Simulation summary

compound & symmetry & theory & spectral reflectance R(λ) at 450 nm [%] & spectral reflectance R(λ) at 550 nm [%] & spectral reflectance R(λ) at 633 nm [%] & spectral reflectance R(λ) at 650 nm [%] \\
\hline
TiTa & P4/nmm & DFT (r2SCAN) & 42 & 43 & 54 & 58 \\
Sc$_{4}$RhZn$_{2}$Ga & R-3m, No. 166 & DFT (r2SCAN) & 41 & 44 & 48 & 48 \\
LaSc2Ag & P4mm & DFT (r2SCAN) & 54 & 60 & 62 & 62 \\
Ni5As4 & C2/m & DFT (r2SCAN) & 49 & 56 & 61 & 61 \\
TaPt$_{12}$Al$_{3}$ & P4/mmm, No. 123 & DFT (r2SCAN) & 62 & 61 & 60 & 60 \\
Mg$_{2}$CuSi$_{2}$ & C2/m, No. 12 & DFT (r2SCAN) & 58 & 48 & 45 & 46 \\
TiPtAuAl & F-43m, No. 216 & DFT (r2SCAN) & 40 & 42 & 43 & 44 \\
HfZr2Au6 & C2/m & DFT (r2SCAN) & 46 & 51 & 51 & 51 \\
Zr$_{2}$Rh$_{2}$Cu$_{2}$InAl & P-4m2, No. 115 & DFT (r2SCAN) & 51 & 47 & 37 & 37 \\
YNi$_{2}$Al & Pmma, No. 51 & DFT (r2SCAN) & 54 & 56 & 60 & 62 \\
Mn$_{2}$NiN & P6$_{3}$/mmc, No. 194 & DFT (r2SCAN) & 50 & 53 & 57 & 57 \\
ScZrRuAl & P4mm & DFT (r2SCAN) & 55 & 58 & 56 & 56 \\
Sr$_{3}$Au$_{6}$Ge$_{2}$Si & P-3m1, No. 164 & DFT (r2SCAN) & 50 & 48 & 49 & 49 \\
La5In4Ga & P4/mmm & DFT (r2SCAN) & 59 & 63 & 57 & 57 \\
SrIrAl4Si2 & P4/mmm & DFT (r2SCAN) & 47 & 49 & 47 & 47 \\
Zr$_{4}$CuAg & P4/mmm, No. 123 & DFT (r2SCAN) & 64 & 56 & 57 & 57 \\